Calculations on scheelite-type silver pertechnetate (121) with r²SCAN+rVV10 yield a surface energy of 0.6 J/m2.
With r²SCAN, we obtain for MoMn$_{3}$B$_{4}$ (100) (Pm) a surface energy of 2.9 J/m2.